Computed values

With r²SCAN+rVV10, we obtain for a Ni substitutional on Cd in alpha-CdP2 (1 in every 8 substituted) a computed maximum bandgap in the neighbourhood of the Fermi energy of 0.888 eV and a computed energy separation between the highest filled and lowest empty states of 0.234 eV. In the lab, undoped CdP2 (phase not stated) shows a band gap of 1.93 eV (approximate).
Calculations on the (001) surface of TaV2Ge6 (C222) (6.6 Å slab) with PBEsol+DMFT yield a highest long-lived on-site d-electron moment in the paramagnetic (PM) phase of 1.606 μB, a maximum instantaneous local moment of a d shell of 2.450 μB and a quasiparticle mass enhancement of 2.242.
With r²SCAN+rVV10, we obtain for a neutral missing O atom (next to 1 Nb and 2 Ni) in NiNbO4 (I41md) (supercell size: 36 atoms) a net μ_spin per cell of 8 μB and a maximum site-projected spin moment of 1.426 μB.
With DFT-LDA, we obtain for Al2B5N7 (Cm) a computed maximum bandgap in the neighbourhood of the Fermi energy of 1.819 eV and a computed energy separation between the highest filled and lowest empty states of 1.819 eV.
With optB86b-vdW, we obtain for VMoFe2 (P4/mmm) (remark: doubtful: it includes the strain energy of another functional's geometry) a ΔE_f of -0.08 eV per atom.
With DFT (r2SCAN), we obtain for a (100) film of MgBiS2Br (about 13 Å thick (on the ordered crystal's own axes), with La for the outermost Bi) an ionization potential of 3.84 eV.
Calculations on β-OsP4 with MGGAC yield an onset of the high-absorption region (α ≥ 10/μm) of 2.528 eV, an optical reflectivity at a wavelength of 589 nm of 37.02 %, a 589 nm refractive index of 4.107, an extinction coefficient k at 589 nm of 0.067, a 193 nm refractive index of 2.631 and an extinction coefficient k at 193 nm of 2.971.
With GW (G0W0 from PBEsol), we obtain for the (11-20) surface of Al4P3As (P3m1) (3.9 Å slab) a computed smallest valence-to-conduction band gap at the same k-point of 3.870 eV.
Calculations on a Pb substitutional on Sn (site 1 of 3) in Ba2Ir3AgSn4 (C222) (1 in every 12 substituted) with hybrid DFT (HSE06) yield an average DOS within approximately ±0.4 eV of the Fermi level of 0.559 states/eV per atom.
With MVS, we obtain for a (001) thin film of Pt5Ni4 (thickness ≈ 8 Å, indexed as {210} in the underlying cubic cell, Cu substituted for the outermost Ni) an average DOS within approximately ±0.2 eV of the Fermi level of 0.895 states/eV per atom, a spin polarization near the Fermi level of -52.77 % and a maximum site-projected spin moment of 0.844 μB.
Calculations on Mg2TeO5 (C2/c) with DFT (PBEsol) yield a compression modulus of 131 GPa.
Calculations on a neutral missing O atom (next to 3 Mg and 1 Ti) in Mg4TiSiO8 (C2/m) (supercell size: 28 atoms) with DFT (PBEsol) yield a computed maximum bandgap in the neighbourhood of the Fermi energy of 2.071 eV and a computed energy separation between the highest filled and lowest empty states of 0.000 eV.
Calculations on Zr3NbGa2C2 (P3m1) with PET-OMAD-S (machine-learned potential) yield a minimum optical phonon frequency ω_min at the Γ point (imaginary modes negative) of 69.80 cm-1.
Calculations on the (110) surface of La2PdGa (P4/mmm) (12.9 Å slab) with DFT (r2SCAN) yield an average distance from each atom to its closest neighbor of 3.032 Å, a distance between the top and bottom atomic planes of the slab of 10.57 Å and a shortest interatomic distance d_min of 2.922 Å.
With vdW-DF, we obtain for CrSCl (Pmmn) a magnetization M of 1.00 μB per atom.
With hybrid DFT (HSE06), we obtain for a Te substitutional on P (site 1 of 5) in BeP2 (C2/c) (1 in every 16 substituted) a computed maximum bandgap in the neighbourhood of the Fermi energy of 1.268 eV and a computed energy separation between the highest filled and lowest empty states of 0.000 eV.
Calculations on ZrTi4Fe5 (P4/mmm) with hybrid DFT (HSE06) yield an average DOS within approximately ±0.2 eV of the Fermi level of 0.143 states/eV per atom.
With DFT (r2SCAN), we obtain for the (100) surface of Mg5Sc3 (I4/mmm) (12.6 Å slab) an average distance from each atom to its closest neighbor of 3.053 Å, a distance between the top and bottom atomic planes of the slab of 10.52 Å and a shortest interatomic distance d_min of 2.997 Å.
Calculations on neutral antisite Ag on the Ca sublattice (20-fold site) in Ca3Ag7Zn2 (C2/m) (36-atom supercell, elemental reference states) with DFT (r2SCAN) yield a defect formation energy of 1.36 eV.
Calculations on the (101) surface of La2Sc4Ge3O2 (I4/mmm) (4.2 Å slab) with hybrid DFT (HSE06) (remark: doubtful: it includes the strain energy of another functional's geometry) yield a specific surface energy of 1.18 J m⁻².
With PBEsol+DMFT, we obtain for a Sn substitutional on Bi (site 2 of 2) in MgFeBi2O6 (R3) (1 in every 8 substituted) a highest long-lived on-site d-electron moment in the paramagnetic (PM) phase of 4.698 μB and a maximum instantaneous local moment of a d shell of 4.725 μB.
Calculations on Sc3Cu3SeS5 (P31m) with vdW-DF2 yield an excess enthalpy over a mechanical mixture of P3m1 ScCuSe2 and P3m1 ScCuS2 of 0.338 meV/atom.
With DFT (PBEsol), we obtain for Hf3TiNi4Si4 (P-43m) (remark: doubtful) an ε_s of 25.5.
With DFT (PBEsol), we obtain for the (001) surface of KLiO (Cmce) (9.6 Å slab) a computed E_g of 2.03 eV.